First-principles data

Task: estimate the HSE06 result for HoPaO4 in R-3m (remark: 4f levels left out).
Answer: calculated minimum direct band gap 4.93 eV

Task: estimate the r²SCAN result for tetragonal Ca8 Sn1 in I4/mmm.
Answer: shear modulus G 13 GPa and Young's modulus of elasticity 32 GPa

Task: estimate the RPBE result for a (0001)-oriented surface of hexagonal Ni1 S6 Ta3 in P6₃22 (slab: large).
Answer: OH adsorption energy using the revised PBE functional of Hammer, Hansen and Nørskov 0.11 eV

Q: What does r²SCAN give for Zr32N43 in C2/m (remark: the magnetic order is undecided)?
A: The net magnetic moment μ is 0.01 μB/atom.

Task: estimate the r²SCAN result for Ba2Rh2Cu4P5 in I4/mmm.
Answer: density 6.24 g/cc, energy relative to competing phases 9 meV per atom, atomization energy per atom 4.37 eV/atom and total DOS at the Fermi energy 0.42 per eV per atom

Task: estimate the r²SCAN result for a (010)-oriented surface of orthorhombic As1 N1 Sr3 in Pnma (remark: may be polar).
Answer: E_surf 0.89 J/m^2

Q: What does r²SCAN give for a (110)-oriented surface of tetragonal Al1 Na1 Se2 in I4̄2d?
A: The E_surf is 0.48 J/m^2.

Task: estimate the GGA-PBEsol result for W3ReGa2C in Fd-3m.
Answer: shear modulus G 103 GPa and Young's modulus of elasticity 276 GPa